C₁₂H₇O₃F [P1̄, #2] by G0W0@r2SCAN → calculated excess of the least direct gap over the band gap by G0W0, before the exciton 0.00 eV
Al2SiTe [I-42d] by G0W0@r2SCAN → calculated excess of the least direct gap over the band gap by G0W0, before the exciton 0.00 eV
YAP (yttrium orthoaluminate) by G0W0@r2SCAN → calculated excess of the least direct gap over the band gap by G0W0, before the exciton 0.00 eV
K2Mo2O7 [P-1] by G0W0@r2SCAN → calculated excess of the least direct gap over the band gap by G0W0, before the exciton 0.00 eV